First-principles data

[HSE06 hybrid DFT] YScC₃N₆ (Cm, #8) (remark: doubtful: it includes the strain energy of another functional's geometry): energy of mixing from Y2C3N6 and Sc2C3N6 in the C2/m structure = 11.49 meV/atom